First-principles data

Q: What does r2SCAN+rVV10 give for SiC6.692 glass (2.571 g/cm3) (remark: a learned potential made the glass)?
A: The modulus of elasticity in tension is 325.212 GPa, the ⟨CN⟩ is 3.433, the average bond distance is 1.601 angstrom, the energy of formation is 0.549 eV per atom and the hydrostatic pressure is 0.905 GPa.

Task: estimate the r2SCAN meta-GGA result for non-crystalline WMo (atomic ratio W:Mo = 63:37) (remark: a learned potential made the glass).
Answer: mass density ρ_m 15.381 g/cm^3, ⟨CN⟩ 12.887, average bond distance 2.898 angstrom and energy of formation 0.396 eV per atom

Q: What does r2SCAN+rVV10 give for AgGeSeS glass (atomic ratio Ag:Ge:Se:S = 22:7:48:23) (remark: a learned potential made the glass)?
A: The mass density ρ_m is 5.031 g/cm^3, the modulus of elasticity in tension is 25.850 GPa, the ⟨CN⟩ is 3.353, the average bond distance is 2.523 angstrom and the energy of formation is -0.013 eV per atom.

Task: estimate the a learned potential result for amorphous Al66Y21Ta13 oxide.
Answer: ρ_mass 4.391 g/cm^3, atomic density 80.799 atoms/nm³ and average cation coordination number 5.107